First-principles data

LiBa$_{3}$Pb$_{3}$ (C2/m); r2SCAN+rVV10; volume 37 Å³ per atom